Formula	Space group	Case	Theory	Remark	Result
MoSi₂	#139	diffusion of interstitial copper	optB86b-vdW on r2SCAN geometries	not checked against measurements	activation energy for migration within the (001) plane 3.14 eV; upper bound on the 3D migration barrier 3.54 eV
amorphous In-Ga-Zn oxide (In:Ga:Zn = 1:1:2)	-	O atom (bonded to 2 In, 1 Ga and 1 Zn; 3.25 Å from the defect) at an O vacancy (charge 0; the missing O was bonded to 1 In, 1 Ga and 2 Zn; nearest metals Zn at 1.6 Å, In at 1.9 Å, Zn at 2.3 Å, Ga at 2.5 Å and Zn at 3.2 Å)	r2SCAN meta-GGA	such values missed their lab check; a learned potential made the glass; it may ionize in a larger cell; includes a lasting rearrangement of the glass; the sign means little, as η is near 1	oxygen-17 quadrupolar coupling C_Q 2.74 MHz; quadrupolar asymmetry 0.98
aqueous reaction in which a water molecule cleaves the Si-O bond of SiF₃-OB(OH)₂ (model cluster for borosilicate glass)	-	associative pathway in pure water, 3 extra explicit H2O	DLPNO-CCSD(T)/CBS//B3LYP-D4 plus ωB97M-V/SMD solvation	this method missed its lab check; in ωB97M-V/SMD it lies below a neighboring minimum, so is no barrier from that side	ΔG(separated reactants → TS2) at 25 °C (H transfer) 18.2 kJ/mol; ΔG_TS4 relative to the sum of the isolated reactants (Si-O scission, T = 25 °C) 24.1 kJ/mol
bare W(110)	-	reaction HfCl4 → HfCl3* + Cl* at a full inhibitor layer of diethyl disulfide (bound by Et2S2 → 2 C2H5S*; 2.7 per nm²), less one molecule per cell,, 1.48 nm² cell	r2SCAN+rVV10	the inhibitors move aside, over an unknown barrier	Bader atomic charge of the W atom taking part in the reaction, at the transition state 0.09 e; Bader atomic charge of the Hf atom taking part in the reaction, at the transition state 2.02 e; Bader atomic charge of the Cl atom taking part in the reaction, at the transition state -0.66 e
bare Mo(110)	-	reaction Mo(CO)6 → Mo(CO)5* + CO* at a full inhibitor layer of HCOOH (bound by HCOOH → CHO2* + ½ H2; 7.2 per nm²), less one molecule per cell,, 1.54 nm² cell	rev-vdW-DF2//r2SCAN+rVV10	not checked against measurements; the inhibitors move aside, over an unknown barrier; the top may be a constrained point on the way into the layer	ΔE‡ relative to the separated reactants 1.27 eV; ETS(inhibited) − ETS(uninhibited), each at its best site 5.89 eV
otherwise bare AlN(101̄0)	-	reaction H* + H* → H2(g) (recombinative desorption) at two top atoms that surface each other across a trough (Al-H and N-H), surface supercell of 1.23 nm²	ωB97M-V//r2SCAN+rVV10	not checked against measurements	energy of reaction to the separated products 1.41 eV; reaction energy to the adsorbed products, before desorption 1.15 eV; energy cost of desorbing the gaseous product from the surface 0.26 eV
the aqueous reaction H3PO4 + Ge(OH)2(GeH3)2 → P(O)(OH)2(OGe(OH)2(GeH3)) + GeH4	-	undissociated molecules at 1 mol/L in pure water, no explicit solvent	r2SCAN-D4/SMD//B3LYP-D4	checked against only a few measurements	ΔG at 25 °C -32.6 kJ/mol
molecule of H₂ occupying an interstice of a low-density amorphous InGaZnO₄ network (mass density 4.75 g/cm³)	-	EF at the conduction band minimum, H₂ gas reservoir, average for sites adjoining voids	HSE06 (relaxed in HSE06)	a learned potential made the glass; not checked against measurements	formation energy E_f of the intact H₂ molecule with charge 0 -0.09 eV
Al	#225	under equibiaxial tensile strain in the (110) plane, relaxed along the normal	r2SCAN meta-GGA	not checked against measurements; in r2SCAN an instability sets in before the peak	ideal biaxial strength (first maximum of the true stress) 12.6 GPa; biaxial engineering strain ε_peak corresponding to the peak stress 18 %; theoretical strength as a fraction of the biaxial elastic modulus 0.076
acac adsorbed on Ru(0001)	-	acac: acetylacetonate	r2SCAN+rVV10//rev-vdW-DF2	the same calculation in rev-vdW-DF2 missed its lab check	formation energy relative to CH₄(g), H₂O(g) and H₂(g) 3.91 eV
dissociative attachment of a free electron to ZnH(SiH₃) (gas phase, products Zn(SiH₃)⁻ and H)	-	-	B2GP-PLYP-D3(BJ)//ωB97X-D3(BJ)	not checked against measurements	thermochemical threshold at 0 K 1.91 eV
H-passivated Si(001)-2×1, except at the reaction site, with a single subsurface P atom just below that site	-	reaction SiHCl3(g) → SiHCl2* + Cl* (dissociative adsorption) at the two atoms of one dimer (bare Si and bare Si), surface supercell of 2.36 nm²	HSE06-D3(BJ)//r2SCAN+rVV10	not checked against measurements; its electronic state is in doubt	energy of reaction, from isolated reactants to product -1.73 eV
S substituting for Cu at the coincidence interface of Al-terminated θ-CuAl2(001) with TiN(001)	-	one solute atom per 0.72 nm², matched at 1:4 surface cells, rotated by 0°, TiN strained by 0.3% and 0.3%	DFT (PBEsol)	not checked against measurements; an idealized interface, with no sites tried inside the TiN; the solute relaxes over 1 Å off that site	energy change on moving the solute from a substitutional site in bulk CuAl₂ to the most stable segregation site -0.68 eV
pseudomorphic Au film on the bare TiN(100) surface	-	-	RPBE	the same calculation in r2SCAN+rVV10 missed its lab check on wetting	film growth energy per atom for ML 1 with unstrained bulk metal as the reference (negative sign = wetting) 0.23 eV; energy per atom to add ML 2, referenced to strain-free bulk metal 0.22 eV; first-monolayer wetting energy per unit area relative to the bulk metal (negative = wetting) 0.41 J/m2; adsorption energy per atom of the first monolayer, free-atom reference (positive = exothermic) 2.23 eV
Si(100)-(2×1) with H-Si-Si-H surface dimers (one H per dimer atom)	-	reaction SiH2I2 → SiH2I* + I* (opening one of the surface's Si-Si bonds), supercell area of 1.18 nm²	optB88-vdW//r2SCAN+rVV10	r2SCAN+rVV10 missed its lab check on barriers	activation barrier from the adsorbed state 1.78 eV; ΔE‡ relative to the separated reactants 1.27 eV
rutile SnO2	P42/mnm	Ga on Sn's site, charge 0, spin 1/2, about C2v symmetry	DD-PBE0 on HSE06 geometries	-	sum of Ga atomic spin populations -0.01 electrons; sum of O atomic spin populations 1.02 electrons; sum of Sn atomic spin populations -0.02 electrons